Benchmark for Pt3Ga7 (Im-3m)

Lattice constant a
- calculated, GGA-PBEsol: 8.765 Å
- calculated, r²SCAN: 8.798 Å
- calculated, DFT-LDA: 8.699 Å
- expt.: 8.799 Å (Ir3Sn7 type (D8f))